Calculated properties

polar orthorhombic (Pca21) ZrO2 with Ga on 3.12% of the cation sites, Sc on 3.12% of the cation sites and compensating vacancies on 1.56% of the O sites, stress-free, one quasi-random Zr30GaScO63 cell, uniform polarization reversal through the tetragonal structure | r2SCAN+rVV10 | V<sub>TS</sub> per cation: 33.91 Å3 | calculated E<sub>gap</sub> (at the transition state): 4.01 eV